Crystal; Symmetry; Method; Plasma frequency along b [eV]; Plasma frequency along c [eV]; Highest plasma frequency of any direction [eV]
rhombohedral Y₂TeI₂; R3̄m; r²SCAN+rVV10; 3.80; 0.41; 3.80
hexagonal Nb₄H₃Se₂S₆; P6̄m2; r²SCAN+rVV10; 1.04; 0.14; 1.04
monoclinic YNb₂O₆; C2/m; r²SCAN+rVV10; 2.53; 0.10; 2.53